{"compound": "gas-phase reaction Fe(thd)2 → Fe(thd) + thd", "system": "thd: 2,2,6,6-tetramethyl-3,5-heptanedionato", "method": "a collision-limit estimate on PBE0-D3(BJ)", "remark": "not checked against measurements; a ground state's spin is unsure", "log10 of an upper bound on the high-pressure rate constant in s⁻¹ (200 °C)": -30.5, "log10 of an upper bound on the high-pressure rate constant in s⁻¹ (300 °C)": -21.3, "log10 of an upper bound on the high-pressure rate constant in s⁻¹ (400 °C)": -14.8}
{"compound": "gas-phase reaction Fe(CO)4(PH3) → Fe(CO)4 + PH3", "method": "a collision-limit estimate on PBE0-D3(BJ)", "remark": "not checked against measurements; a ground state's spin is unsure", "log10 of an upper bound on the high-pressure rate constant in s⁻¹ (200 °C)": 4.8, "log10 of an upper bound on the high-pressure rate constant in s⁻¹ (300 °C)": 7.3, "log10 of an upper bound on the high-pressure rate constant in s⁻¹ (400 °C)": 9.0}
{"compound": "the gas-phase reaction InMe3(SMe2) → InMe3 + Me2S", "method": "a collision-limit estimate on ωB97M-V//PBE0-D3(BJ)", "remark": "not checked against measurements", "log10 of an upper bound on the high-pressure rate constant in s⁻¹ (200 °C)": 11.7, "log10 of an upper bound on the high-pressure rate constant in s⁻¹ (300 °C)": 12.7}
{"compound": "gas-phase reaction Ru(EtCp)Me(CO)2 → Ru(EtCp)Me(CO) + CO", "method": "a collision-limit estimate on PBE0-D3(BJ)", "remark": "not checked against measurements", "log10 of an upper bound on the high-pressure rate constant in s⁻¹ (200 °C)": -5.7, "log10 of an upper bound on the high-pressure rate constant in s⁻¹ (300 °C)": -1.5, "log10 of an upper bound on the high-pressure rate constant in s⁻¹ (400 °C)": 1.4}